At the DFT-r2SCAN level, a neutral B interstitial in CoGa5 (I4/mcm) (24-atom cell) shows a largest displacement magnitude among host-lattice atoms of 0.213 Å.
According to DFT-r2SCAN, neutral Sr$_{Sb}$ in AsSbSnSr$_{2}$ (P-1, no. 2) (supercell of 30 atoms) has a largest displacement magnitude among host-lattice atoms of 1.029 Å.
According to DFT-r2SCAN, neutral Zn$_{i}$ in Cd$_{4}$Se$_{7}$TeZn$_{4}$ (Pmm2, no. 25) (supercell of 32 atoms) has a largest displacement magnitude among host-lattice atoms of 0.352 Å.
According to DFT-r2SCAN, a neutral O interstitial in SnSiO3 (R-3) (30-atom cell) has a largest displacement magnitude among host-lattice atoms of 0.190 Å.
According to r2SCAN+rVV10, neutral Se$_{i}$ in MoSe$_{8}$TiW$_{2}$ (Pmm2, no. 25) (supercell of 24 atoms) (remark: doubtful: the cells may differ in a second way, such as a distortion that only some of them made, so their differences needn't come from the stated change) has a largest displacement magnitude among host-lattice atoms of 1.145 Å.
According to DFT-PBEsol, neutral N$_{i}$ in Co$_{4}$NbTi (C2/m, no. 12) (supercell of 36 atoms) has a largest displacement magnitude among host-lattice atoms of 0.454 Å.
According to DFT-r2SCAN, neutral H$_{i}$ in Ge$_{3}$HfPRh$_{6}$ (P-6m2, no. 187) (supercell of 33 atoms) has a largest displacement magnitude among host-lattice atoms of 0.323 Å.
According to DFT-r2SCAN, neutral Y$_{i}$ in CMo$_{2}$Si$_{2}$Y (P4/mmm, no. 123) (supercell of 48 atoms) has a largest displacement magnitude among host-lattice atoms of 0.698 Å.
At the DFT-PBEsol level, a neutral Te vacancy (site 3 of 4) in Ba2GeTe5 (Cm) (32-atom cell) shows a largest displacement magnitude among host-lattice atoms of 0.419 Å.
According to DFT-PBEsol, neutral H$_{i}$ in Co$_{8}$Ni (I4/mmm, no. 139) (supercell of 27 atoms) has a largest displacement magnitude among host-lattice atoms of 0.038 Å.
According to DFT-r2SCAN, neutral Ca$_{i}$ in CaN$_{2}$Sn (I-42d, no. 122) (supercell of 32 atoms) has a largest displacement magnitude among host-lattice atoms of 1.272 Å.
According to DFT-r2SCAN, neutral H$_{i}$ in Al$_{4}$TaTi$_{3}$ (C2/m, no. 12) (supercell of 32 atoms) has a largest displacement magnitude among host-lattice atoms of 0.065 Å.
According to DFT-r2SCAN, a neutral Se interstitial in ScZrPSe (R3m) (52-atom cell) has a largest displacement magnitude among host-lattice atoms of 0.571 Å.
According to DFT-r2SCAN, neutral N$_{i}$ in GeNb$_{2}$ (I4/mcm, no. 140) (supercell of 24 atoms) has a largest displacement magnitude among host-lattice atoms of 0.099 Å.
At the DFT-r2SCAN level, neutral Te$_{i}$ in CdMgTe$_{6}$Zn$_{4}$ (Pmm2, no. 25) (supercell of 24 atoms) shows a largest displacement magnitude among host-lattice atoms of 1.464 Å.
According to DFT-r2SCAN, neutral H$_{i}$ in LaPd$_{2}$Y (P4/mmm, no. 123) (supercell of 32 atoms) has a largest displacement magnitude among host-lattice atoms of 0.105 Å.
At the DFT-r2SCAN level, neutral Rb$_{i}$ in Cl$_{4}$F$_{2}$OsRb$_{2}$ (C2/m, no. 12) (supercell of 36 atoms) shows a largest displacement magnitude among host-lattice atoms of 2.069 Å.
At the DFT-r2SCAN level, a neutral Fe interstitial in FeAl5 (P21/m) (36-atom cell) shows a largest displacement magnitude among host-lattice atoms of 0.606 Å.
According to DFT-r2SCAN, neutral Al$_{i}$ in cubic aluminium trifluoride (supercell of 64 atoms) has a largest displacement magnitude among host-lattice atoms of 0.070 Å.
At the DFT-r2SCAN level, a neutral H interstitial in Sr2NiAuN (P4/mmm) (30-atom cell) shows a largest displacement magnitude among host-lattice atoms of 0.100 Å.
According to DFT-r2SCAN, neutral Cu$_{i}$ in Ag$_{2}$Au$_{5}$Cu (C2/m, no. 12) (supercell of 32 atoms) has a largest displacement magnitude among host-lattice atoms of 1.091 Å.
According to DFT-r2SCAN, neutral O$_{i}$ in InNScZr$_{2}$ (P4/mmm, no. 123) (supercell of 30 atoms) has a largest displacement magnitude among host-lattice atoms of 0.263 Å.
According to DFT-r2SCAN, neutral v$_{Y}$ (14-fold site) in SiY$_{3}$ (Pnma, no. 62) (supercell of 32 atoms) has a largest displacement magnitude among host-lattice atoms of 0.276 Å.
According to DFT-r2SCAN, neutral v$_{Sc}$ (site 4 of 4) in Ag$_{2}$CoSc$_{6}$ (Amm2, no. 38) (supercell of 27 atoms) has a largest displacement magnitude among host-lattice atoms of 0.553 Å.